{"compound": "monoclinic HfO2", "system": "Ir dopant on a Hf site (IrHf), charge 0, spin 1/2, about C1 symmetry, nucleus: O with 1 Ir at 1.97 Å and 2 Hf at 2.07 to 2.09 Å, 1.97 Å from the atom with the most spin", "method": "DD-PBE0 on HSE06 geometries", "isotropic part of the ¹⁷O hyperfine tensor [MHz]": -2.35, "anisotropic ¹⁷O hyperfine coupling constant b (A∥ = a + 2b) [MHz]": -5.18, "electric quadrupole interaction constant eQV_zz/h of O-17 [MHz]": -5.63, "Voronoi atomic spin population ρ [electrons]": 0.022}